NaTa3O8 (space group Pmmn), uniaxially strained by -2.4% along [010] by HSE06@PBE => calculated smallest direct gap 5.048 eV
PbSi5Ge6 (space group P3m1), uniaxially strained by -1% along [0001] by PBE => cell length a 4.042 angstrom, lattice constant c 19.93 angstrom, calculated density 4.615 g/cm³, mean nearest-neighbor separation 2.441 angstrom, minimum distance from Ge to its nearest neighbors 2.393 angstrom, longest center-to-vertex distance in the Ge coordination polyhedron 2.760 angstrom
TiSn3S4Te4 (space group C2/m), +3.6% shear strain between [100] and [010] by r2SCAN => mean nearest-neighbor separation 2.644 angstrom, minimum distance from S to its nearest neighbors 2.436 angstrom, longest center-to-vertex distance in the S coordination polyhedron 2.667 angstrom
tetragonal AgInS2, +1% equibiaxial strain in (110) by PET-OMat-S (machine-learned potential) => elastic strain energy 1.287 meV/atom, mean in-plane stress (negative in compression) 0.802 GPa
Mg2Cd3HgTe6 (space group Cm) by LDA => calculated smallest direct gap 0.696 eV
Sn3SiO8 (space group Pmmm), Pmmm order with 0% unlike pairs by PBE => formation energy from the elements -1.74 eV atom⁻¹
ZnSnN2 (space group P-6m2) by LDA => average volume per atom 14.2 Å3/atom
Cu2Au (space group P63/mmc), at 6 GPa by PBEsol => cell length a 4.250 angstrom, lattice constant c 5.049 angstrom, mean nearest-neighbor separation 2.477 angstrom, Cu-site bond distance averaged over the first neighbor shell 2.685 angstrom
Hf2ZrTiO8 (space group Pmm2) by LDA => calculated band gap Eg 2.29 eV
Ba2PbSnO6 (space group Fm-3m) by PBE (remark: doubtful) => polycrystalline shear modulus in the Voigt-Reuss-Hill approximation 73.09 GPa, aggregate Young's modulus Y (VRH) 180.5 GPa, elastic stiffness constant C11 218.9 GPa, elastic stiffness constant C12 60.73 GPa, elastic stiffness constant C44 69.33 GPa, Voigt-Reuss-Hill Poisson ratio ν_VRH 0.235
Sr3MnGaO6 (space group C2/c) by PBE+U => formation energy from the elements -2.70 eV atom⁻¹
Ta3VS10 (space group Pm) by PBE => calculated band gap Eg 0.53 eV
Co2AgCu2 (space group C2/m), uniaxially strained by -2% along [001] by PBEsol => average volume per atom 12.1 Å3/atom
alpha-RbAlF4 (space group P4/mbm) by LAK (remark: doubtful: it includes the strain energy of another functional's geometry) => formation energy from the elements -3.73 eV atom⁻¹
In4Se3S (space group P3m1) by PET-OMat-S+D3(BJ) (machine-learned potential) => compression modulus 28 GPa
zinc-blende InSb (space group F-43m) by PET-OMat-S (machine-learned potential) => empirical-model Hv 2.471 GPa, polycrystalline longitudinal sound velocity 3.320 km s⁻¹, vt (polycrystal) 1.744 km s⁻¹, θD from the mean sound velocity 175.0 K [experimental value: microindentation hardness 225 kgf/mm², longitudinal speed of sound 3.7 km/s, transverse speed of sound 1.91 km/s (293 K), Debye temperature 200 K (zincblende, from elastic constants)]